compound & system & functional & remark & result \\
\hline
the reaction MoOF* → MoF* + O* on Mo(111) & - & harmonic transition-state theory on RPBE//rev-vdW-DF2 & - & log10 of the rate constant of the forward reaction in s⁻¹ at 200 °C 5.2; log10 of the rate constant of the forward reaction in s⁻¹ at 300 °C 6.6; log10 of the rate constant of the forward reaction in s⁻¹ at 400 °C 7.5; log10 of the backward rate constant in site⁻¹ s⁻¹ at 300 °C and unit coverages 8.5 \\
reaction Ru(C2H5)Cp(CO)2* → Ru(C2H4)Cp(CO)2* + H* on Ru(0001) precovered with 1.3 (Cp) per nm² & cell cross-section 1.59 nm^2 & harmonic transition-state theory on optB88-vdW//rev-vdW-DF2 & the same calculation in rev-vdW-DF2 missed its lab check on clean surfaces' barriers; may be too fast, as any rise to the separated fragments isn't counted & log10 of the rate constant of the forward reaction in s⁻¹ at 200 °C 4.8; log10 of the rate constant of the forward reaction in s⁻¹ at 300 °C 6.2; log10 of the rate constant of the forward reaction in s⁻¹ at 400 °C 7.1; log10 of the reactive sticking probability at 300 °C, assuming no blocking by the layer 0.0 \\